Simulation summary

crystal; symmetry; system; functional; atomic volume [Å3/atom]
CaOs2B2; Fddd; -; DFT-r2SCAN; 15
titanium gallium germanide (Ti₄GaGe); P6̄m2, hexagonal; -; DFT-r2SCAN; 16
yttrium hafnium zirconium nitride (YHf₂ZrN₅); Cmcm, orthorhombic; -; r²SCANh; 13
CuZr₁₆CN₁₄; P3m1, trigonal; NSP calculation; DFT-r2SCAN; 12
Zn₂TiGeN₄; I4̄, tetragonal; -; DFT-r2SCAN; 12
ThCu₂In intermetallic; Fm3̄m, cubic; -; DFT-r2SCAN; 20
NaZn₅V₅O₁₇(SO₄); P1, triclinic; -; r²SCANh; 12
Hg3SeS2; Cc; -; r²SCAN+rVV10; 27